PBEsol on HSE06 geometries run on SiO2/Si0.5Ge0.5(001) system with the in-plane lattice parameter fixed to that of Si, model's 7 Si atoms bonded to three Si and one Ge in the Si0.5Ge0.5 in a stack (remark: atoms' shifts narrowly missed their lab check; one small model of the interface; the alloy is an ordered stand-in; the frozen core made Si's shifts 12% too large in test molecules) finished: site-averaged Si 2p XPS binding energy shift from the mean peak position inside the Si0.5Ge0.5 (initial-state approximation) = -0.24 eV, minimum initial-state ΔBE(Si 2p) vs. mean line in the Si0.5Ge0.5 interior = -0.41 eV, highest initial-state Si 2p core-level shift with respect to the mean in the Si0.5Ge0.5 interior = -0.04 eV
PBEsol on HSE06 geometries run on HfSiO4 on Si(001), model's 18 Si atoms bonded to four O in the amorphous HfSiO4 in a stack (remark: atoms' shifts narrowly missed their lab check; one small model of the interface; the frozen core made Si's shifts 12% too large in test molecules; includes this model's interface dipole) finished: avg. initial-state Si 2p CLS vs. mean BE of interior Si = 1.15 eV, minimum initial-state Si 2p core-level shift relative to the mean line inside the Si = 0.81 eV, highest Si 2p binding energy shift in the initial-state approximation, referenced to the average inside the silicon = 1.92 eV